Simulation summary

At the r2SCAN+rVV10 level, ZnIn2Te4 in I-4 shows a density of 5.72 g/cc, an energy above the convex hull of competing phases of -17 meV per atom and an E_coh of 2.90 eV/atom. Experimentally, ZnIn2Te4 (I-4) has a density of 5.83 g/cm³ (defect chalcopyrite).
According to r2SCAN, cubic Laves phase Cr₂Ti has a density of 6.36 g/cc, an energy above the convex hull of competing phases of 81 meV per atom and a DOS at E_F of 0.48 per eV per atom.